When Pm-3m Ti3InN(100) on Fm-3m TaN(100) is calculated with r²SCAN+rVV10, the work of separation is 3.42 J/m², the shortest distance across is 1.98 Å and the contact potential is 0.505 eV.
When a hexagonal lanthanum(0001)/trigonal SrMg₂Sb₂(0001) stack is calculated with r²SCAN+rVV10 (remark: this method failed a lab check: work of separation), the work of separation is 1.53 J/m².
When a cubic SrMg(110)/tetragonal lead titanate (100) stack is calculated with r²SCAN+rVV10 (remark: this method failed a lab check: work of separation), the work of separation is 1.92 J/m².
We ran r²SCAN+rVV10 on a tetragonal ditantalum silicide (211)/titanium disilicide (001) (Cmcm) stack and found that its work of separation is 3.49 J/m², its shortest distance across is 2.27 Å and its contact potential is -0.113 eV.
We ran r²SCAN+rVV10 on I4/mcm Zr2Si(001) on P63/mmc Hf2S(10-12) and found that its work of separation is 3.24 J/m², its shortest distance across is 2.62 Å and its contact potential is 0.860 eV.
When a fcc cobalt(111)/fcc copper(111) stack is calculated with r²SCAN+rVV10, the work of separation is 4.17 J/m², the shortest distance across is 2.52 Å and the contact potential is 0.169 eV.
When Fm-3m DyH2(111) on Fd-3m Si(110), fit 2 is calculated with r²SCAN+rVV10 (remark: this method failed a lab check: work of separation), the work of separation is 2.29 J/m².
When Pnma HfSi(001) on P-3m1 BaMg2P2(0001) is calculated with r²SCAN+rVV10 (remark: this method failed a lab check: work of separation), the work of separation is 1.45 J/m².
When a 3C-Ag(100)/orthorhombic copper antimony disulfide (001) stack is calculated with r²SCAN+rVV10 (remark: this method failed a lab check: work of separation), the work of separation is 1.00 J/m².
We ran r²SCAN+rVV10 on a tetragonal AlGaAs₂(100) [zincblende (110)]/tetragonal germanium dioxide (110) stack and found that its work of separation is 0.955 J/m², its shortest distance across is 1.81 Å and its interface dipole is -1.30 eV.
When a hexagonal niobium gallium carbide (0001)/rhombohedral aluminum fluoride (0001) stack is calculated with r²SCAN+rVV10 (remark: this method failed a lab check: work of separation), the work of separation is 1.42 J/m².
When a rhombohedral antimony telluride (0001)/fluorite-type radium fluoride (111) stack is calculated with r²SCAN+rVV10, the work of separation is 0.306 J/m², the shortest distance across is 3.54 Å and the interface dipole is 0.313 eV.